DFT results

Compound; Space group; Functional; Refractive index at 589 nm with excitons; experiment
cubic Ca2ScSbO6; No. 225; HSE06+BSE; 2.059; -
monoclinic Na2CdSiSe3S; No. 8; HSE06+BSE; 2.686; -
LuSbO4; P4/nbm; HSE06+BSE; 2.156; -
tetragonal BZO; No. 140; HSE06+BSE; 2.238; -
LaAlO3; P21/m; HSE06+BSE; 1.905; LaAlO3 (R-3c): refractive index = 2 (single crystal, at 611 nm)
orthorhombic ordered Cs0.5Li0.5Br; No. 71; HSE06+BSE; 1.853; -
rhombohedral LaYGa2O6 (lanthanum yttrium gallium oxide); No. 155; HSE06+BSE; 2.164; -
MgZrO3; I4/mcm; HSE06+BSE; 2.193; -